Formula; Symmetry; Case; Theory; Remark; Result
SrBiSeS; R3m; -; DFT (PBEsol); -; "average DOS within approximately ±0.2 eV of the Fermi level 0.522 states/eV per atom; mean Fermi speed 4.363 10⁵ m/s"
scandium indium gallium nitride ScIn6GaN8; P3m1; -; DFT (PBEsol); -; optical transition energy (median) 4.415 eV
MnTiF6; R-3; -; TASK; -; largest local spin magnetic moment μ_spin 4.683 μ_B
scandium gallium fluoride Sc2GaF9; P-3m1; under uniaxial strain of -3.6% in the [0001] direction, other dimensions fixed; BEEF-vdW; doubtful; electron band mass 4.27 m₀